Calculated properties

hydroxylated α-Al2O3(0001) surface with 15.3 bridging OH groups per nm², band of the O-H stretch of hydrogen-bonded OH bonded to two Al (the higher in wavenumber of 2 such; one mode per cell) at the reacting site after the step O-SiMe3* + AlMe3 → O-AlMe2* + SiMe4 (earlier: SiMe3(NMe2) binds at O-H and loses NMe2 as HNMe2), 1.4 nm² supercell by DFT (PBEsol) (remark: not checked against measurements; the product may have lower forms; rough, from few k-points) -> IR band intensity per simulation cell (sum over both field directions parallel to the surface) 28 km/mol
4H-carborundum, hafnium-for-silicon substitution (Hf_Si), 4H, Si(k) site, neutral charge state by r2SCAN + T-matrix (remark: not checked against measurements) -> lowest resonant phonon-scattering frequency, sharp or broad, from the scattering phase shifts 3.3 THz
Sn4 cluster on H-terminated Si(111) (one H per top Si atom), most stable cluster geometry obtained, surface reaction not included by HSE06+D3(BJ)//r2SCAN+rVV10 (remark: the same calculation in r2SCAN+rVV10 missed its lab check; the intact adatom is only metastable; rests on an intact structure that is metastable against reacting with the surface; the flat form isn't level) -> E_b = [n E_adatom/slab − E_cluster/slab − (n − 1) E_slab]/n 1.55 eV
amorphous In-Ga-Zn oxide (In:Ga:Zn = 3:1:1), In atom (bonded to 4 O; to 5 O without the defect; 2.50 Å from the defect) at an O vacancy holding one H (charge +1; as H on metal; the missing O was bonded to 2 In and 2 Zn; nearest metals Zn at 1.9 Å, Zn at 1.9 Å, In at 2.1 Å, In at 2.5 Å and Zn at 3.7 Å) by LAK on r2SCAN geometries (remark: such values missed their lab check, which had only other elements; a learned potential made the glass) -> nuclear quadrupole interaction constant C_Q(¹¹⁵In) 280 MHz
zinc blende gallium(III) antimonide, antisite gallium on the antimony sublattice paired with a tellurium-for-antimony substitution (Ga_Sb–Te_Sb), charge -1, atom: Ga with 4 Ga at 2.42 to 2.43 Å, part of the defect by PBEsol ΔSCF on r2SCAN geometries (remark: such values missed their lab check, which had only other elements; one k-point can split like atoms by about 0.3 eV; less sure, as charge may have moved towards the hole) -> binding-energy shift of the Ga 2p photoemission peak from its position in the defect-free material -1.26 eV
Σ3 (111)[1-10] symmetric tilt grain boundary of CsCl-structured RuAl with substitutional Ta on Ru sites, GB solute coverage = 1.62 atoms nm⁻² by r2SCAN + Landauer transport (remark: this method missed its lab check on pure metals' clean boundaries; may not be converged) -> RA_doped − RA_clean 0.16 fΩ m², specific resistance 1.66 fΩ m², mean reflection coefficient for electrons 69.8 %, ballistic Landauer conductance per unit area 0.4198 ×10¹⁵ S/m²
H at an interstitial site near the interface between the WS2 monolayer and its amorphous HfO2 overlayer, 0.4 Å on the monolayer WS2 side of interface 2, bonded to 1 oxygen at charge +1 but to 1 hafnium at charge -1 by r2SCAN+rVV10 (remark: one site in one model; the same calculation in HSE06 missed its lab check) -> defect effective U parameter centered on charge state 0 -2.91 eV
Ti2AlN (P6_3/mmc, No. 194), interstitial beryllium diffusion by r2SCAN meta-GGA -> m_Be at the TS 0 μ_B, relaxation volume at the saddle point 6.5 Å³, minimum Be-Al distance at the transition state 2.13 Å, minimum Be-Ti distance at the transition state 2.49 Å
HfO2-on-GaN heterostructure with (0001) substrate orientation, N atom (bonded to 4 Ga at 1.88 to 2.04 Å; 1.9 Å from the defect's centre; 1.5 Å into the GaN from the interface at the Ga face (0001) of GaN) at a Ga dangling bond (backed by three N) (charge +1; 1.2 Å into the GaN from the interface at the Ga face (0001) of GaN) in a stack by r2SCAN ΔSCF on HSE06 geometries (remark: atoms' shifts narrowly missed their lab check; one small model of the interface) -> N 1s binding energy shift referenced to the average in the interior of defect-free GaN 0.79 eV
aq. HO2⁻ oxidation of SiH(SiH3)2-SiH3 (Si-Si bond, Si cluster model), 1 further explicit water, etchant at 1 mol/L, multistep oxidation by B3LYP-D4/C-PCM (remark: this method missed its lab check; with so few waters the barrier may be far off) -> G(top) − G(bottom) at 25 °C for the two points that set the ωB97M-V barrier 41.4 kJ mol⁻¹
V_O+H near the SiO2-on-Si(001) interface (model 3), at a depth of 0.3 Å in the Si from interface 1 by HISS (remark: one site in one model; a metastable level in HSE06; the same calculation in HSE06 missed its lab check) -> (+1/0) charge transition level above the Si VBM 0.94 eV, (0/-1) charge transition level above the Si VBM 1.12 eV
substrate-free (0001) slab of 6 cation planes cut from hexagonal La2O3 (space group P-3m1), indexed on a 3.9 × 3.9 × 6.1 Å cell, 2×2 cell, bare, doped with 1 Hf for La and 1 N for O per 53 Å² cell, dopants in the second cation layer by LDA on r2SCAN+rVV10 geometries (remark: the same calculation in r2SCAN+rVV10 missed its lab check) -> segregation energy from the film's middle (negative if favorable) -0.407 eV per Hf
polar orthorhombic (Pca21) Hf0.5Zr0.5O2 with Eu on 6.25% of the cation sites and compensating vacancies on 1.56% of the O sites, stress-free, one quasi-random Hf15Zr15Eu2O63 cell, uniform polarization reversal through the tetragonal structure by r2SCAN+rVV10 (remark: the tetragonal structure is distorted; 4f levels left out) -> volume per cation at the transition state 34.00 Å³, computed E_g (at the transition state) 4.12 eV
interstitial phosphorus just below the molybdenum (111) surface, 1.9 P nm⁻², minimum-energy site for 2.15 Å ≤ depth ≤ 4.3 Å by rev-vdW-DF2 (remark: run without spin, though it may be magnetic; metastable, as a structure with a displaced host atom lies over 1 eV lower) -> smallest of the three phosphorus vibration frequencies in the rigid-lattice approximation 371 cm-1, vibrational wavenumber of P in the frozen host (intermediate mode of three) 384 cm-1, ν_max(P) (highest of 3 modes, fixed host) 574 cm-1
C2H2* → 2 CH* on Al-terminated Ni2Al3(10-11) by optB88-vdW//rev-vdW-DF2 (remark: the same calculation in rev-vdW-DF2 missed its lab check) -> reaction barrier measured from the adsorbed reactant 1.94 eV, E_TS relative to the gas-phase reactant -1.00 eV
bare Ta(110), ordered monolayer of the alcohol C12H26O (R-OH → RO* + ½ H2, R = dodecyl), 3.72 molecules per nm², 2 per cell by rev-vdW-DF2 (remark: this kind of calculation missed its lab check; such changes were mostly too negative) -> WF shift vs. uncoated substrate -2.10 eV
gallium zinc oxide (amorphous, 1 Ga per 1 Zn), O atom (bonded to 2 Ga and 1 Zn; 2.53 Å from the defect) at an O vacancy holding one H (charge +1; as H on metal; the missing O was bonded to 1 Ga and 2 Zn; nearest metals Zn at 2.0 Å, Ga at 2.1 Å, Zn at 2.3 Å, Ga at 2.9 Å and Ga at 3.2 Å) by r2SCAN meta-GGA (remark: such values missed their lab check; a learned potential made the glass) -> ¹⁷O quadrupole coupling C_Q (eQV_zz/h) 5.65 MHz, quadrupolar asymmetry parameter η_Q 0.29
bare, unpassivated (-111) surface of the monoclinic polymorph of HfO2, C atom (in C5HF6O2; bonded to O and 2 C; one of 2 alike) of reacted hexafluoroacetylacetone (enol) (split into C5HF6O2 (on Hf) and H (on O)), at a coverage of 0.76/nm² by r2SCAN ΔSCF on r2SCAN+rVV10 geometries (remark: not checked against measurements; other products may be lower; less sure, as electrons probably drifted into a level that the hole pulls down) -> core-level C 1s binding-energy shift (relative to C bonded to O and 2 C in gaseous Hhfac, a mean over 2 such atoms) -1.48 eV, final-state (screening) part of the C 1s shift (relative to C bonded to O and 2 C in gaseous Hhfac, a mean over 2 such atoms) -1.56 eV
ordered AlSb0.5As0.5 (P-4m2, No. 115), interstitial titanium (Ti_i), atomically ordered alloy by HSE06 hybrid DFT -> nearest-neighbour Ti–Al distance, charge state +2 2.77 Å, nearest-neighbour Ti–Al distance, charge state +1 2.74 Å
tetragonal SrTiO3(001) exposing a bare TiO2 surface plane, etch step CH2F2(g) → CH2F (on 1 O and 1 Ti) + F (on 1 Ti) (CH2F2 breaking its C-F bond), surface unit cell of 1.21 nm² by transition-state theory on HSE06-D3(BJ)//r2SCAN+rVV10 (remark: not checked against measurements) -> base-10 logarithm of the forward rate per unoccupied site in s⁻¹, from the gas at 1 Torr, 25 °C -15.2, base-10 logarithm of the forward rate per unoccupied site in s⁻¹, from the gas at 1 Torr, 250 °C -8.3, base-10 logarithm of the forward rate per unoccupied site in s⁻¹, from the gas at 1 Torr, 600 °C -4.3, lg(k/s⁻¹) at 25 °C, reactant already adsorbed -12.1, lg(k/s⁻¹) at 250 °C, reactant already adsorbed -1.6, lg(k/s⁻¹) at 600 °C, reactant already adsorbed 4.1
amorphous phase of Y2Si2O7, one He atom, at one cell's bottleneck, in a ring of 3 Y, 1 Si and 4 O atoms, centred 1.77 Å from the nearest atom of the undisturbed glass, closest contact He to O 2.12 Å, at the transition state by r2SCAN+rVV10 (remark: a learned potential made the glass; bonds of the glass change) -> atoms-in-molecules (AIM) charge on helium -0.03 e, maximum atomic displacement of the glass 0.40 Å, glass strain energy 0.34 eV
gas-phase dissociation PdCp(OH) → Pd(OH) + Cp by CCSD(T)//ωB97X-D3(BJ) (remark: not checked against measurements; a ground state's spin is unsure) -> bond dissociation energy at 0 K 2.43 eV
the reaction Ti(CH3)Cl3* + AlCl2* → Ti(CH3)Cl2* + AlCl3* on Al-terminated Al3Ti(110) by rev-vdW-DF2 -> breaking Ti-Cl bond distance at the TS 3.45 Å, chlorine-aluminum distance in the activated complex (bond being formed) 2.30 Å, abs(ν_imag) at the TS, rigid slab 33 cm-1, net Bader charge of the adsorbate at the transition state -2.20 e, ZPVE correction to the forward barrier height -0.02 eV
unpassivated germanium (100) in the p(2×2) tilted-dimer structure, N atom (in C8H24N4Ta; bonded to 2 C and Ta; N-C 1.44 to 1.46 Å, N-Ta 2.00 Å; one of 3 alike) of reacted Ta(NMe2)5 (split into C8H24N4Ta (on Ge) and C2H6N (on Ge)), at a coverage of 0.78/nm² by HSE06 ΔSCF on r2SCAN+rVV10 geometries (remark: not checked against measurements; other products may be lower) -> N 1s core-level shift vs. N bonded to 2 C and Ta in gas-phase Ta(NMe2)5, averaged over 5 such atoms 0.09 eV